1. copper selenite (CuSeO3) in P-1, triclinic: r2SCAN meta-GGA nearest-neighbour bond length d(Se–O) 1.67 Å, nearest-neighbour bond length d(Cu–O) 1.91 Å
2. GaPdSc in P-62m, hexagonal: r2SCAN meta-GGA nearest-neighbour bond length d(Pd–Ga) 2.61 Å, nearest-neighbour bond length d(Sc–Pd) 2.80 Å
3. Pu2URb2S6 in C2/m, monoclinic: r2SCAN+rVV10 nearest-neighbour bond length d(U–S) 2.70 Å, nearest-neighbour bond length d(Pu–S) 2.79 Å, nearest-neighbour bond length d(Rb–S) 3.35 Å
4. C16H36N4NiO4P2S4 in P-1: r2SCAN+rVV10 nearest-neighbour bond length d(P–S) 2.01 Å, nearest-neighbour bond length d(Ni–S) 2.20 Å
5. ULi2Rb2Se4 in C2/m, monoclinic: r2SCAN+rVV10 nearest-neighbour bond length d(Li–Se) 2.54 Å, nearest-neighbour bond length d(U–Se) 2.83 Å, nearest-neighbour bond length d(Rb–Se) 3.50 Å
6. Rh7Y4Ge6 in Im-3m, cubic: r2SCAN meta-GGA nearest-neighbour bond length d(Rh–Ge) 2.56 Å, nearest-neighbour bond length d(Y–Rh) 2.95 Å
7. Ca2CrWO6 in P-1: r2SCAN+U nearest-neighbour bond length d(W–O) 1.91 Å, nearest-neighbour bond length d(Cr–O) 1.94 Å, nearest-neighbour bond length d(Ca–O) 2.31 Å
8. C10H22O4SeSn2 in P-1: r2SCAN+rVV10 nearest-neighbour bond length d(H–C) 1.09 Å, nearest-neighbour bond length d(C–O) 1.25 Å, nearest-neighbour bond length d(C–Se) 1.94 Å, nearest-neighbour bond length d(Sn–C) 2.13 Å
9. Ga2CuPt in P-1, triclinic: r2SCAN meta-GGA nearest-neighbour bond length d(Cu–Ga) 2.50 Å, nearest-neighbour bond length d(Pt–Ga) 2.51 Å
10. SnPb2S3 in Imm2, orthorhombic: r2SCAN+rVV10 nearest-neighbour bond length d(Sn–S) 2.80 Å, nearest-neighbour bond length d(Pb–S) 2.91 Å
11. SnSc6As2Se3 in C2/m, monoclinic: r2SCAN meta-GGA nearest-neighbour bond length d(Sc–As) 2.69 Å, nearest-neighbour bond length d(Sc–Se) 2.73 Å, nearest-neighbour bond length d(Sc–Sn) 2.82 Å
12. PdBa5Se4 in I4/mmm, tetragonal: r2SCAN+rVV10 nearest-neighbour bond length d(Ba–Pd) 3.24 Å, nearest-neighbour bond length d(Ba–Se) 3.28 Å
13. VAg2Se4 in P-42m, tetragonal: r2SCAN+rVV10 nearest-neighbour bond length d(V–Se) 2.31 Å, nearest-neighbour bond length d(Ag–Se) 2.58 Å
14. NiYGe2 in Immm, orthorhombic: r2SCAN meta-GGA nearest-neighbour bond length d(Ni–Ge) 2.34 Å, nearest-neighbour bond length d(Y–Ge) 2.90 Å, nearest-neighbour bond length d(Y–Ni) 3.10 Å
15. CrTa2SeS5 in Cm: r2SCAN+rVV10 nearest-neighbour bond length d(Cr–S) 2.40 Å, nearest-neighbour bond length d(Ta–S) 2.45 Å, nearest-neighbour bond length d(Cr–Se) 2.53 Å
16. TiAu3LiTe4 in P-43m, cubic: r2SCAN+rVV10 nearest-neighbour bond length d(Ti–Te) 2.69 Å, nearest-neighbour bond length d(Au–Te) 2.71 Å, nearest-neighbour bond length d(Li–Te) 2.77 Å
17. Au2BaGeTe4 in I222, orthorhombic: r2SCAN+rVV10 nearest-neighbour bond length d(Ge–Te) 2.61 Å, nearest-neighbour bond length d(Au–Te) 2.62 Å, nearest-neighbour bond length d(Ba–Te) 3.59 Å
18. NaAgSr2Cl6 in R3: r2SCAN+rVV10 nearest-neighbour bond length d(Ag–Cl) 2.69 Å, nearest-neighbour bond length d(Na–Cl) 2.71 Å, nearest-neighbour bond length d(Sr–Cl) 2.86 Å
19. PuAgCs2I6 in C2/m, monoclinic: r2SCAN+U nearest-neighbour bond length d(Ag–I) 3.00 Å, nearest-neighbour bond length d(Pu–I) 3.10 Å, nearest-neighbour bond length d(Cs–I) 4.01 Å
20. TiVWMo in F-43m: r2SCAN meta-GGA nearest-neighbour bond length d(Ti–Mo) 2.71 Å, nearest-neighbour bond length d(V–W) 2.71 Å
21. Ti6Fe5Ga in Immm: r2SCAN meta-GGA nearest-neighbour bond length d(Ti–Fe) 2.58 Å, nearest-neighbour bond length d(Ti–Ga) 2.67 Å
22. Sr2CaSnH2 in Cmcm: r2SCAN+rVV10 nearest-neighbour bond length d(Ca–H) 2.26 Å, nearest-neighbour bond length d(Sr–H) 2.41 Å, nearest-neighbour bond length d(Sr–Sn) 3.46 Å
23. YCaBaSbO6 in F-43m, cubic: r2SCAN meta-GGA nearest-neighbour bond length d(Sb–O) 1.97 Å, nearest-neighbour bond length d(Y–O) 2.20 Å, nearest-neighbour bond length d(Ba–O) 2.95 Å, nearest-neighbour bond length d(Ca–O) 2.95 Å
24. CoPuSbH in P3m1, trigonal: r2SCAN meta-GGA nearest-neighbour bond length d(Co–H) 1.62 Å, nearest-neighbour bond length d(Pu–H) 2.50 Å, nearest-neighbour bond length d(Co–Sb) 2.54 Å
25. MnLaC in P-1, triclinic: r2SCAN meta-GGA nearest-neighbour bond length d(Mn–C) 1.92 Å, nearest-neighbour bond length d(La–C) 2.67 Å
26. Al12PdMg16 in Cm, monoclinic: r2SCAN meta-GGA nearest-neighbour bond length d(Pd–Al) 2.60 Å, closest Al–Al contact distance 2.64 Å, nearest-neighbour bond length d(Mg–Pd) 2.79 Å, nearest-neighbour bond length d(Mg–Al) 2.83 Å, closest Mg–Mg contact distance 2.97 Å
27. TlLi in Cmce, orthorhombic: r2SCAN meta-GGA nearest-neighbour bond length d(Li–Tl) 2.80 Å
28. ZnCu2Y3 in P4/mmm, tetragonal: r2SCAN meta-GGA nearest-neighbour bond length d(Y–Cu) 2.99 Å, nearest-neighbour bond length d(Y–Zn) 3.06 Å
29. Pt9Mg2Y in R-3m, rhombohedral: r2SCAN meta-GGA closest Pt–Pt contact distance 2.60 Å, nearest-neighbour bond length d(Mg–Pt) 3.04 Å, nearest-neighbour bond length d(Y–Pt) 3.05 Å
30. Tl3GeF7 in Cm: r2SCAN+rVV10 nearest-neighbour bond length d(Ge–F) 1.79 Å, nearest-neighbour bond length d(Tl–F) 2.36 Å
31. CrAlGeO6 in P42nm, tetragonal: r2SCAN+U nearest-neighbour bond length d(Cr–O) 1.86 Å, nearest-neighbour bond length d(Al–O) 1.88 Å, nearest-neighbour bond length d(Ge–O) 1.88 Å
32. Sr2AcUS6 in P21/c: r2SCAN+rVV10 nearest-neighbour bond length d(U–S) 2.59 Å, nearest-neighbour bond length d(Ac–S) 2.92 Å, nearest-neighbour bond length d(Sr–S) 2.98 Å